Relaxed structures from a DFT study of Cu on Zn's site next to a vacancy of O in ZnO (P63mc)

They can include metastable forms and reference structures, such as a clean host or a free molecule. Learned potentials proposed many of the starting structures, and made any amorphous part.

A periodic cell (CuO69Zn69, charge -1), relaxed in HSE06:
139
Lattice="0 11.2078 -5.2115 8.0885 -8.4059 -5.2115 -8.0885 -8.4059 -5.2115" pbc="T T T"
O 0 -9.34 -13.651
O 0 -3.707 -13.668
Zn 0 -7.465 -13.021
Zn -1.595 -4.647 -12.993
Zn 1.596 -4.647 -12.993
Zn -3.217 -1.874 -13.017
Zn 3.219 -1.874 -13.018
Zn 0 -1.916 -12.779
O 0.001 -13.079 -11.075
O -4.855 0.934 -11.052
O 4.855 0.934 -11.052
O -1.611 -10.292 -11.036
O 1.612 -10.292 -11.035
O -3.21 -7.459 -11.037
O 0 -7.476 -11.044
O 3.211 -7.459 -11.037
O -1.596 -4.623 -11.047
O 1.596 -4.623 -11.047
O -3.203 -1.848 -11.039
O 3.204 -1.848 -11.04
O -1.6 0.853 -11.029
O 1.6 0.854 -11.029
Cu 0.001 -3.233 -10.567
Zn -1.427 -1.089 -10.478
Zn 1.428 -1.089 -10.478
Zn 0 -14.933 -10.414
Zn -1.598 -12.163 -10.386
Zn 1.598 -12.163 -10.385
Zn 0 -9.335 -10.411
Zn -1.583 -6.461 -10.427
Zn 1.583 -6.461 -10.427
Zn -3.195 -3.727 -10.424
Zn 3.196 -3.727 -10.425
Zn -4.824 -0.933 -10.418
Zn 4.825 -0.933 -10.418
Zn -3.208 1.823 -10.426
Zn 0 1.832 -10.424
Zn 3.209 1.823 -10.425
Zn -6.47 1.872 -10.42
Zn 6.47 1.872 -10.42
O -6.47 -3.735 -8.451
O 0 -3.708 -8.458
O 6.47 -3.735 -8.451
O -1.615 -0.933 -8.472
O 1.616 -0.932 -8.471
O -1.621 4.673 -8.45
O 1.621 4.673 -8.45
O -1.571 -12.178 -8.41
O 1.572 -12.178 -8.408
O -3.219 -9.355 -8.437
O 3.22 -9.355 -8.437
O 0 -9.348 -8.429
O -4.849 -6.543 -8.445
O -1.615 -6.537 -8.439
O 1.616 -6.537 -8.439
O 4.849 -6.543 -8.445
O -3.248 -3.733 -8.436
O 3.249 -3.733 -8.437
O -4.861 -0.926 -8.435
O 4.862 -0.926 -8.436
O -6.477 1.882 -8.444
O -3.24 1.867 -8.443
O 0 1.872 -8.44
O 3.241 1.867 -8.443
O 6.478 1.882 -8.444
O -4.855 4.669 -8.45
O 4.856 4.669 -8.449
Zn -1.587 -4.644 -7.868
Zn 1.588 -4.644 -7.869
Zn -4.846 -10.278 -7.82
Zn -1.605 -10.307 -7.798
Zn 1.606 -10.306 -7.798
Zn 4.847 -10.278 -7.819
Zn -3.224 -7.477 -7.822
Zn 0 -7.473 -7.819
Zn 3.225 -7.477 -7.822
Zn -4.854 -4.672 -7.812
Zn 4.854 -4.672 -7.813
Zn -6.471 -1.872 -7.805
Zn -3.227 -1.859 -7.836
Zn 0.001 -1.876 -7.833
Zn 3.228 -1.86 -7.836
Zn 6.471 -1.872 -7.806
Zn -4.866 0.946 -7.806
Zn -1.621 0.921 -7.839
Zn 1.621 0.922 -7.839
Zn 4.867 0.946 -7.806
Zn -3.244 3.737 -7.819
Zn 0 3.741 -7.827
Zn 3.244 3.737 -7.819
Zn -1.624 6.542 -7.825
Zn 1.625 6.542 -7.825
O -1.622 -4.674 -5.854
O 1.623 -4.674 -5.854
O -6.474 -7.472 -5.849
O -3.23 -7.502 -5.837
O 0 -7.497 -5.832
O 3.23 -7.502 -5.837
O 6.475 -7.472 -5.849
O -4.865 -4.677 -5.829
O 4.866 -4.678 -5.83
O -3.245 -1.862 -5.844
O 0 -1.858 -5.836
O 3.245 -1.862 -5.844
O -1.627 0.94 -5.848
O 1.627 0.94 -5.848
O -3.244 3.747 -5.838
O 0 3.747 -5.843
O 3.244 3.747 -5.838
O -1.627 6.549 -5.842
O 1.627 6.549 -5.841
O 0 9.341 -5.844
Zn -4.848 -6.554 -5.212
Zn 4.849 -6.554 -5.212
Zn -1.618 -6.541 -5.226
Zn 1.619 -6.541 -5.226
Zn -3.239 -3.738 -5.227
Zn 0 -3.74 -5.238
Zn 3.24 -3.738 -5.227
Zn -4.867 -0.926 -5.21
Zn -1.623 -0.931 -5.222
Zn 1.624 -0.931 -5.222
Zn 4.868 -0.926 -5.211
Zn -3.251 1.877 -5.218
Zn 0 1.87 -5.234
Zn 3.251 1.877 -5.218
Zn -1.627 4.677 -5.219
Zn 1.627 4.678 -5.219
Zn 0 7.473 -5.21
O 0 1.864 -3.252
O -3.248 -3.739 -3.24
O 0 -3.739 -3.245
O 3.249 -3.74 -3.239
O -1.621 -0.938 -3.238
O 1.622 -0.938 -3.238
Zn 0 -1.871 -2.614
Zn -1.617 0.933 -2.613
Zn 1.617 0.933 -2.613
Zn 0 3.734 -2.621

A periodic cell (CuO69Zn69, charge +1), relaxed in HSE06:
139
Lattice="0 11.2078 -5.2115 8.0885 -8.4059 -5.2115 -8.0885 -8.4059 -5.2115" pbc="T T T"
O 0.004 -9.325 -13.686
O 0 -3.739 -13.65
Zn 0.002 -7.464 -13.031
Zn -1.642 -4.68 -12.983
Zn 1.636 -4.675 -12.993
Zn -3.216 -1.861 -13.048
Zn 3.245 -1.885 -12.995
Zn -0.036 -1.848 -13.045
O 1.632 -10.235 -11.073
O -1.561 -10.149 -11.085
O 0.02 -7.443 -11.059
O 3.23 -7.44 -11.076
O -3.235 -1.875 -11.052
O 0.007 -1.877 -11.063
O -4.838 0.937 -11.071
O 4.825 0.921 -11.071
O -3.231 -7.46 -11.045
O -1.612 -4.673 -11.027
O 1.615 -4.659 -11.04
O 3.229 -1.872 -11.04
O -1.609 0.942 -11.047
O 1.606 0.923 -11.023
Zn 0.02 -9.296 -10.392
Zn -1.608 -6.546 -10.412
Zn 1.619 -6.52 -10.405
Zn -3.226 -3.73 -10.418
Zn 0 -3.727 -10.408
Zn 3.227 -3.735 -10.405
Zn -4.836 -0.929 -10.443
Zn -1.613 -0.934 -10.45
Zn 1.606 -0.947 -10.409
Zn 4.838 -0.934 -10.416
Zn -6.443 1.829 -10.444
Zn 6.432 1.804 -10.428
Zn -3.222 1.871 -10.443
Zn -0.006 1.871 -10.398
Zn 3.222 1.853 -10.404
Zn -0.028 -15.335 -10.29
Zn 1.936 -11.918 -10.287
O 3.22 -9.344 -8.46
O 4.847 -6.549 -8.469
O 6.43 -3.71 -8.492
O -4.853 -0.924 -8.459
O -1.616 -0.937 -8.46
O -6.478 1.888 -8.471
O -3.239 1.871 -8.462
O 6.473 1.877 -8.457
O -4.865 4.675 -8.451
O -1.616 -12.138 -8.417
O 1.619 -12.137 -8.435
O -3.229 -9.328 -8.442
O 0.012 -9.326 -8.426
O -4.856 -6.534 -8.439
O -1.613 -6.538 -8.436
O 1.621 -6.535 -8.434
O -6.474 -3.722 -8.441
O -3.238 -3.735 -8.435
O 0.004 -3.736 -8.434
O 3.234 -3.734 -8.439
O 1.62 -0.939 -8.435
O 4.852 -0.927 -8.449
O 0.001 1.875 -8.411
O 3.24 1.864 -8.431
O -1.616 4.672 -8.425
O 1.612 4.665 -8.417
O 4.854 4.656 -8.425
Zn -4.838 -10.279 -7.845
Zn -1.611 -10.287 -7.831
Zn 4.837 -10.279 -7.836
Zn 1.606 -10.244 -7.768
Zn -3.227 -7.47 -7.816
Zn 0.003 -7.461 -7.794
Zn 3.232 -7.471 -7.805
Zn -4.847 -4.672 -7.842
Zn -1.611 -4.672 -7.825
Zn 1.621 -4.669 -7.803
Zn 4.839 -4.685 -7.815
Zn -3.234 -1.858 -7.837
Zn -0.002 -1.867 -7.82
Zn 3.242 -1.868 -7.811
Zn -6.476 -1.833 -7.846
Zn 6.477 -1.843 -7.818
Zn -4.859 0.947 -7.842
Zn -1.629 0.926 -7.841
Zn 1.624 0.925 -7.819
Zn 4.858 0.933 -7.805
Zn -3.243 3.731 -7.841
Zn -0.003 3.738 -7.789
Zn 3.235 3.73 -7.81
Zn 1.618 6.548 -7.835
Zn -1.625 6.554 -7.845
O -6.475 -7.459 -5.856
O 6.448 -7.506 -5.86
O 4.783 -4.78 -5.871
O -4.871 -4.67 -5.852
O -1.634 0.923 -5.853
O -3.258 3.741 -5.864
O -1.627 6.571 -5.867
O -0.002 9.362 -5.853
O -3.241 -7.458 -5.833
O 0.002 -7.474 -5.817
O 3.219 -7.502 -5.832
O -1.61 -4.681 -5.841
O 1.614 -4.679 -5.827
O -3.252 -1.872 -5.85
O -0.003 -1.868 -5.839
O 3.247 -1.873 -5.835
O 1.627 0.924 -5.833
O -0.006 3.74 -5.764
O 3.243 3.734 -5.827
O 1.618 6.559 -5.849
Cu 6.106 -3.52 -5.281
Zn -0.006 1.815 -5.27
Zn -1.674 4.713 -5.289
Zn 1.657 4.704 -5.264
Zn 4.831 -6.576 -5.18
Zn -4.848 -6.541 -5.205
Zn -1.61 -6.545 -5.2
Zn 1.62 -6.542 -5.194
Zn -3.193 -3.738 -5.234
Zn 0.008 -3.737 -5.22
Zn 3.243 -3.749 -5.215
Zn 1.626 -0.953 -5.22
Zn -4.82 -0.865 -5.221
Zn -1.622 -0.946 -5.226
Zn 4.866 -0.928 -5.209
Zn -3.238 1.881 -5.23
Zn 3.243 1.863 -5.212
Zn -0.003 7.486 -5.236
O -3.26 -3.74 -3.26
O -0.005 -3.73 -3.241
O 3.236 -3.741 -3.236
O -1.629 -0.943 -3.246
O 1.618 -0.934 -3.236
O -0.012 1.859 -3.234
Zn -0.034 3.752 -3.086
Zn -0.003 -1.865 -2.625
Zn -1.647 0.918 -2.633
Zn 1.627 0.926 -2.635

A periodic cell (CuO69Zn69, charge +1), relaxed in HSE06:
139
Lattice="0 11.2078 -5.2115 8.0885 -8.4059 -5.2115 -8.0885 -8.4059 -5.2115" pbc="T T T"
O 0.002 -9.327 -13.688
O 0.003 -3.744 -13.647
Zn -0.001 -7.468 -13.033
Zn -1.644 -4.679 -12.986
Zn 1.64 -4.682 -12.994
Zn -3.228 -1.87 -13.026
Zn -0.006 -1.865 -13.021
Zn 3.252 -1.886 -12.997
O -1.583 -10.191 -11.099
O 1.623 -10.239 -11.073
O 0.014 -7.454 -11.06
O 3.228 -7.442 -11.074
O -4.838 0.937 -11.071
O 4.826 0.924 -11.074
O -3.23 -7.467 -11.046
O -1.611 -4.674 -11.029
O 1.614 -4.666 -11.04
O -3.236 -1.877 -11.037
O 0.014 -1.88 -11.045
O 3.23 -1.872 -11.043
O -1.607 0.944 -11.032
O 1.609 0.927 -11.024
Zn -0.009 -9.317 -10.407
Zn -1.609 -6.55 -10.414
Zn 1.614 -6.529 -10.406
Zn -3.224 -3.735 -10.411
Zn 0.002 -3.735 -10.401
Zn 3.225 -3.736 -10.408
Zn -4.839 -0.928 -10.437
Zn -1.61 -0.936 -10.444
Zn 1.614 -0.942 -10.404
Zn 4.839 -0.932 -10.421
Zn -6.445 1.83 -10.445
Zn 6.43 1.812 -10.43
Zn -3.225 1.872 -10.437
Zn -0.001 1.874 -10.392
Zn 3.226 1.862 -10.408
Zn -0.028 -15.327 -10.291
Cu -1.901 -11.972 -10.308
Zn 1.929 -11.922 -10.288
O 3.219 -9.342 -8.46
O 4.847 -6.545 -8.47
O 6.436 -3.712 -8.496
O -4.855 -0.925 -8.454
O -1.616 -0.938 -8.455
O 4.849 -0.926 -8.455
O -6.479 1.883 -8.472
O -3.24 1.87 -8.458
O 6.472 1.878 -8.458
O -4.864 4.674 -8.451
O 1.625 -12.137 -8.432
O -3.225 -9.332 -8.443
O 0.008 -9.33 -8.435
O -4.855 -6.535 -8.44
O -1.613 -6.54 -8.438
O 1.621 -6.536 -8.434
O -6.47 -3.722 -8.445
O -3.236 -3.738 -8.43
O 0.005 -3.738 -8.429
O 3.232 -3.732 -8.445
O 1.62 -0.936 -8.431
O 0.002 1.876 -8.407
O 3.242 1.865 -8.434
O -1.614 4.671 -8.426
O 1.614 4.666 -8.418
O 4.857 4.661 -8.435
O -1.601 -12.146 -8.344
Zn -4.837 -10.28 -7.845
Zn -1.609 -10.272 -7.809
Zn 4.837 -10.277 -7.839
Zn 1.605 -10.242 -7.77
Zn -3.228 -7.472 -7.819
Zn 0.004 -7.465 -7.799
Zn 3.233 -7.469 -7.807
Zn -4.847 -4.674 -7.84
Zn -1.609 -4.675 -7.821
Zn 1.625 -4.67 -7.801
Zn 4.843 -4.678 -7.82
Zn -3.235 -1.86 -7.835
Zn -0.001 -1.867 -7.819
Zn 3.242 -1.868 -7.811
Zn -6.479 -1.835 -7.846
Zn 6.472 -1.849 -7.822
Zn -4.86 0.945 -7.839
Zn -1.628 0.926 -7.84
Zn 1.627 0.927 -7.817
Zn 4.859 0.93 -7.806
Zn -3.241 3.731 -7.841
Zn 0 3.74 -7.787
Zn 3.239 3.731 -7.816
Zn 1.621 6.55 -7.839
Zn -1.622 6.554 -7.848
O -6.475 -7.458 -5.856
O 6.447 -7.497 -5.861
O -4.873 -4.671 -5.85
O 4.809 -4.74 -5.884
O -1.635 0.923 -5.853
O -3.257 3.741 -5.864
O -1.626 6.571 -5.87
O 1.619 6.56 -5.852
O -0.005 9.364 -5.854
O -3.24 -7.459 -5.835
O 0.005 -7.474 -5.821
O 3.227 -7.492 -5.832
O -1.608 -4.682 -5.839
O 1.62 -4.677 -5.825
O -3.255 -1.872 -5.848
O -0.004 -1.867 -5.838
O 3.245 -1.872 -5.836
O 1.628 0.924 -5.832
O -0.003 3.74 -5.764
O 3.247 3.732 -5.831
Zn -0.006 1.814 -5.271
Zn -1.674 4.714 -5.291
Zn 1.661 4.705 -5.268
Zn -4.847 -6.542 -5.206
Zn -1.608 -6.547 -5.201
Zn 1.622 -6.54 -5.196
Zn 4.834 -6.541 -5.196
Zn -3.194 -3.738 -5.235
Zn 0.012 -3.736 -5.222
Zn 3.258 -3.747 -5.221
Zn 1.627 -0.953 -5.22
Zn -4.828 -0.869 -5.221
Zn -1.625 -0.946 -5.227
Zn 4.871 -0.941 -5.216
Zn -3.24 1.881 -5.23
Zn 3.246 1.861 -5.214
Zn -0.003 7.487 -5.238
O -3.257 -3.739 -3.261
O -0.002 -3.729 -3.242
O 3.242 -3.742 -3.237
O -1.629 -0.941 -3.246
O 1.62 -0.935 -3.235
O -0.01 1.858 -3.236
Zn -0.029 3.751 -3.096
Zn -0.003 -1.864 -2.626
Zn -1.647 0.921 -2.634
Zn 1.627 0.926 -2.635

A periodic cell (CuO69Zn69, net moment 1 μB), relaxed in HSE06:
139
Lattice="0 11.2078 -5.2115 8.0885 -8.4059 -5.2115 -8.0885 -8.4059 -5.2115" pbc="T T T"
O 0.006 -9.336 -13.652
O -0.007 -3.704 -13.728
Zn -1.6 -4.656 -13.062
Zn 1.6 -4.647 -13.065
Zn -3.247 -1.869 -13.057
Zn -0.017 -1.856 -13.064
Zn 3.213 -1.856 -13.06
Zn 0.004 -7.465 -13.036
O -3.23 -7.474 -11.06
O 0.008 -7.468 -11.055
O 3.231 -7.493 -11.053
O -1.614 -4.662 -11.075
O 1.618 -4.656 -11.073
O -3.234 -1.858 -11.078
O -0.013 -1.858 -11.088
O 3.233 -1.859 -11.068
O -1.624 0.931 -11.079
O 1.616 0.926 -11.075
O -1.58 -10.274 -11.021
O 1.605 -10.338 -11.048
O -4.864 0.946 -11.047
O 4.872 0.946 -11.046
Zn 0.013 -14.718 -10.52
Zn 1.435 -12.264 -10.521
Cu -1.644 -12.129 -10.466
Zn 0.038 -9.331 -10.421
Zn -1.613 -6.53 -10.438
Zn 1.626 -6.525 -10.439
Zn -3.237 -3.731 -10.443
Zn -0.001 -3.727 -10.44
Zn 3.241 -3.729 -10.436
Zn -4.858 -0.929 -10.432
Zn -1.624 -0.928 -10.427
Zn 1.611 -0.937 -10.436
Zn 4.857 -0.93 -10.429
Zn -6.485 1.902 -10.429
Zn -3.238 1.872 -10.427
Zn -0.001 1.865 -10.445
Zn 3.232 1.856 -10.433
Zn 6.496 1.903 -10.434
O -1.64 -12.13 -8.553
O 1.59 -12.152 -8.517
O -3.242 -9.336 -8.451
O 3.235 -9.349 -8.453
O -4.851 -6.537 -8.45
O -1.617 -6.531 -8.456
O 1.621 -6.532 -8.456
O -3.242 -3.733 -8.46
O 0.001 -3.732 -8.459
O -1.617 -0.932 -8.451
O 1.62 -0.939 -8.455
O 0 1.864 -8.463
O 3.233 1.861 -8.45
O 6.476 1.875 -8.452
O 1.616 4.667 -8.451
O 0.004 -9.333 -8.444
O 4.852 -6.546 -8.443
O -6.504 -3.758 -8.417
O 6.517 -3.764 -8.371
O 3.252 -3.741 -8.446
O -4.857 -0.938 -8.449
O 4.869 -0.944 -8.441
O -6.47 1.88 -8.448
O -3.233 1.869 -8.444
O -4.848 4.673 -8.446
O -1.621 4.669 -8.448
O 4.845 4.664 -8.442
Zn 1.618 -10.296 -7.851
Zn -4.86 -10.266 -7.815
Zn -1.62 -10.264 -7.846
Zn 4.859 -10.27 -7.818
Zn -3.234 -7.465 -7.823
Zn 0.002 -7.462 -7.825
Zn 3.23 -7.482 -7.828
Zn -4.859 -4.668 -7.819
Zn -1.622 -4.663 -7.825
Zn 1.62 -4.665 -7.827
Zn 4.862 -4.686 -7.813
Zn -6.471 -1.882 -7.818
Zn -3.236 -1.868 -7.823
Zn 0 -1.868 -7.818
Zn 3.24 -1.869 -7.825
Zn 6.49 -1.872 -7.812
Zn -4.857 0.935 -7.825
Zn -1.614 0.938 -7.814
Zn 1.612 0.932 -7.819
Zn 4.86 0.936 -7.831
Zn -3.235 3.739 -7.806
Zn -0.005 3.732 -7.824
Zn 3.227 3.729 -7.814
Zn -1.626 6.53 -7.803
Zn 1.609 6.53 -7.811
O -3.242 -7.468 -5.843
O -0.004 -7.468 -5.845
O 3.236 -7.481 -5.846
O -6.499 -7.436 -5.835
O 6.52 -7.425 -5.834
O -4.891 -4.659 -5.838
O -1.634 -4.664 -5.845
O 1.616 -4.669 -5.845
O 4.864 -4.702 -5.811
O -3.231 -1.87 -5.845
O 0.004 -1.871 -5.839
O 3.246 -1.873 -5.843
O -1.608 0.936 -5.834
O 1.613 0.935 -5.839
O -3.223 3.734 -5.819
O -0.003 3.734 -5.849
O 3.227 3.738 -5.835
O -1.616 6.519 -5.818
O 1.616 6.527 -5.831
O 0.004 9.339 -5.842
Zn 4.862 -6.574 -5.208
Zn -4.862 -6.529 -5.218
Zn -1.624 -6.533 -5.215
Zn 1.619 -6.54 -5.218
Zn -3.267 -3.738 -5.212
Zn -0.01 -3.742 -5.211
Zn 3.233 -3.741 -5.211
Zn -4.869 -0.971 -5.223
Zn -1.617 -0.934 -5.212
Zn 1.622 -0.934 -5.215
Zn 4.861 -0.933 -5.216
Zn -3.239 1.854 -5.214
Zn 0.003 1.883 -5.185
Zn 3.237 1.866 -5.217
Zn -1.598 4.652 -5.158
Zn 1.601 4.657 -5.184
Zn 0.001 7.473 -5.211
O -3.237 -3.734 -3.229
O -0.008 -3.741 -3.229
O 3.222 -3.731 -3.233
O -1.614 -0.924 -3.231
O 1.615 -0.923 -3.235
O 0.003 1.909 -3.208
Zn 0.002 -1.869 -2.61
Zn -1.605 0.945 -2.604
Zn 1.615 0.947 -2.603
Zn 0.025 3.722 -2.361

A periodic cell (CuO69Zn69, net moment 1 μB), relaxed in HSE06:
139
Lattice="0 11.2078 -5.2115 8.0885 -8.4059 -5.2115 -8.0885 -8.4059 -5.2115" pbc="T T T"
O 0.001 -9.333 -13.651
O 0.001 -3.68 -13.577
Zn 0.001 -7.464 -13.027
Zn -1.625 -4.646 -13.011
Zn 1.625 -4.646 -13.01
Zn -3.226 -1.861 -13.028
Zn 3.228 -1.861 -13.029
Zn 0 -1.836 -12.786
O 0.001 -13.079 -11.056
O -4.857 0.941 -11.052
O 4.858 0.941 -11.053
O -1.617 -10.279 -11.044
O 1.618 -10.279 -11.044
O -3.234 -7.465 -11.048
O 0 -7.457 -11.045
O 3.235 -7.465 -11.048
O -1.632 -4.633 -11.013
O 1.632 -4.633 -11.012
O -3.18 -1.845 -11.045
O 3.181 -1.846 -11.046
O -1.605 0.89 -11.049
O 1.605 0.89 -11.049
Cu 0 -3.727 -10.456
Zn -1.424 -1.036 -10.517
Zn 1.425 -1.035 -10.517
Zn 0 -14.917 -10.363
Zn -1.602 -12.149 -10.397
Zn 1.603 -12.149 -10.396
Zn 0 -9.335 -10.427
Zn -1.621 -6.525 -10.421
Zn 1.621 -6.526 -10.421
Zn -3.262 -3.707 -10.416
Zn 3.263 -3.708 -10.416
Zn -4.818 -0.927 -10.427
Zn 4.819 -0.927 -10.428
Zn -3.215 1.84 -10.431
Zn 3.216 1.84 -10.431
Zn -6.469 1.875 -10.413
Zn 0 1.853 -10.434
Zn 6.47 1.875 -10.413
O 0.001 -3.752 -8.548
O -1.596 -0.956 -8.514
O 1.598 -0.954 -8.514
O 0 1.867 -8.453
O -1.615 4.676 -8.454
O 1.616 4.676 -8.453
O -1.583 -12.16 -8.418
O 1.584 -12.16 -8.416
O -3.232 -9.347 -8.449
O 0.001 -9.338 -8.447
O 3.234 -9.347 -8.449
O -4.86 -6.54 -8.442
O -1.62 -6.541 -8.443
O 1.621 -6.541 -8.443
O 4.861 -6.54 -8.443
O -6.473 -3.733 -8.446
O -3.247 -3.734 -8.438
O 3.248 -3.733 -8.439
O 6.474 -3.733 -8.446
O -4.852 -0.927 -8.446
O 4.853 -0.927 -8.446
O -6.472 1.892 -8.427
O -3.23 1.862 -8.449
O 3.231 1.863 -8.449
O 6.473 1.892 -8.428
O -4.845 4.672 -8.437
O 4.846 4.672 -8.437
Zn -1.612 0.908 -7.853
Zn 1.614 0.908 -7.853
Zn -4.855 -10.272 -7.821
Zn -1.613 -10.282 -7.818
Zn 1.614 -10.281 -7.818
Zn 4.857 -10.272 -7.821
Zn -3.241 -7.479 -7.82
Zn 0 -7.475 -7.82
Zn 3.242 -7.479 -7.819
Zn -4.863 -4.671 -7.808
Zn -1.625 -4.671 -7.844
Zn 1.627 -4.671 -7.843
Zn 4.864 -4.671 -7.808
Zn -6.468 -1.867 -7.815
Zn -3.22 -1.854 -7.844
Zn 0.001 -1.881 -7.843
Zn 3.222 -1.854 -7.844
Zn 6.469 -1.867 -7.815
Zn -4.852 0.941 -7.818
Zn 4.853 0.941 -7.818
Zn -3.225 3.73 -7.823
Zn 0 3.734 -7.829
Zn 3.226 3.731 -7.823
Zn -1.622 6.541 -7.816
Zn 1.623 6.541 -7.816
O -1.612 -4.667 -5.864
O 1.614 -4.667 -5.863
O -3.228 -1.863 -5.857
O 0.001 -1.88 -5.869
O 3.23 -1.863 -5.857
O -1.616 0.926 -5.865
O 1.617 0.926 -5.864
O -6.484 -7.46 -5.818
O -3.233 -7.486 -5.838
O 0 -7.48 -5.841
O 3.234 -7.486 -5.838
O 6.485 -7.46 -5.819
O -4.859 -4.67 -5.827
O 4.86 -4.671 -5.827
O -3.229 3.739 -5.841
O 0.001 3.739 -5.847
O 3.23 3.739 -5.841
O -1.632 6.549 -5.836
O 1.633 6.549 -5.836
O 0 9.345 -5.829
Zn -4.847 -6.543 -5.208
Zn -1.618 -6.538 -5.223
Zn 1.619 -6.538 -5.223
Zn 4.848 -6.543 -5.208
Zn -3.234 -3.732 -5.225
Zn 0.001 -3.741 -5.21
Zn 3.236 -3.732 -5.225
Zn -4.85 -0.935 -5.22
Zn -1.611 -0.935 -5.218
Zn 1.613 -0.934 -5.218
Zn 4.851 -0.935 -5.22
Zn -3.224 1.867 -5.215
Zn 0 1.864 -5.231
Zn 3.225 1.867 -5.215
Zn -1.613 4.676 -5.214
Zn 1.614 4.677 -5.214
Zn 0 7.472 -5.21
O -3.239 -3.734 -3.241
O 0.001 -3.733 -3.233
O 3.241 -3.734 -3.241
O -1.613 -0.93 -3.237
O 1.614 -0.93 -3.237
O 0 1.867 -3.248
Zn 0.001 -1.865 -2.598
Zn -1.608 0.938 -2.592
Zn 1.609 0.938 -2.592
Zn 0 3.732 -2.608
